Within HSE03+SOC, CoAgCu2Al6 (space group P3m1) is found to have a computed bandgap energy of 0.00 eV.